{"formula": "InB₂NSb₂", "sg": "P3m1", "xc": "DFT (LDA)", "lowest zone-center optical phonon frequency (negative if imaginary) [cm-1]": 65.87}
{"formula": "ordered MgS₀.₈Te₀.₂", "sg": "I-4", "xc": "SevenNet-0 (machine-learned potential)", "lowest zone-center optical phonon frequency (negative if imaginary) [cm-1]": 87.95}
{"formula": "Fe₃GaCd₂", "sg": "P4/mmm", "xc": "DFT-r2SCAN", "lowest zone-center optical phonon frequency (negative if imaginary) [cm-1]": 60.21}
{"formula": "LuAu₂O₄", "sg": "I4₁/a", "xc": "MACE-MPA-0 (machine-learned potential)", "lowest zone-center optical phonon frequency (negative if imaginary) [cm-1]": 94.82}
{"formula": "LiBa2CuP2", "sg": "P-6m2", "xc": "PET-OMat-S (machine-learned potential)", "lowest zone-center optical phonon frequency (negative if imaginary) [cm-1]": 64.98}
{"formula": "Y₃Tl", "sg": "Pm-3m", "xc": "DFT-HSE06", "lowest zone-center optical phonon frequency (negative if imaginary) [cm-1]": 79.47}
{"formula": "Mg4FeSTe4", "sg": "I-4", "xc": "PET-OMat-S (machine-learned potential)", "lowest zone-center optical phonon frequency (negative if imaginary) [cm-1]": 60.70}
{"formula": "NaAg₃HfS₄", "sg": "P-43m", "xc": "DFT-PBEsol", "lowest zone-center optical phonon frequency (negative if imaginary) [cm-1]": 42.84}
{"formula": "Fe₃Co₄Ni₅", "sg": "Pmm2", "xc": "EAM (force field)", "lowest zone-center optical phonon frequency (negative if imaginary) [cm-1]": 104.6}
{"formula": "Ti₃SiC₄", "sg": "P-6m2", "xc": "GFN1-xTB (tight binding)", "lowest zone-center optical phonon frequency (negative if imaginary) [cm-1]": -274.0}
{"formula": "ferrocene (C₁₀H₁₀Fe)", "sg": "P2₁/c", "xc": "r2SCAN+D3(BJ)", "lowest zone-center optical phonon frequency (negative if imaginary) [cm-1]": 41.12}
{"formula": "GeSiO4", "sg": "I41md", "case": "+1.5% biaxial strain in the (001) plane", "xc": "DFT-PBEsol", "lowest zone-center optical phonon frequency (negative if imaginary) [cm-1]": 188.6, "direction-averaged optical dielectric constant": 3.944, "directionally averaged long-wavelength refractive index": 1.986, "birefringence Δn (ne − no)": 0.060}
{"formula": "La₂NP", "sg": "P4/nmm", "xc": "DFT-PBEsol", "lowest zone-center optical phonon frequency (negative if imaginary) [cm-1]": -101.2}
{"formula": "Cu5Fe", "sg": "Cmmm", "xc": "PET-OMat-S (machine-learned potential)", "lowest zone-center optical phonon frequency (negative if imaginary) [cm-1]": 150.5}
{"formula": "BaHfS₃", "sg": "R-3", "xc": "MACE-MPA-0 (machine-learned potential)", "lowest zone-center optical phonon frequency (negative if imaginary) [cm-1]": 66.26}
{"formula": "ScZrCoSi₂", "sg": "C2/m", "xc": "PET-OMat-S (machine-learned potential)", "lowest zone-center optical phonon frequency (negative if imaginary) [cm-1]": 121.5}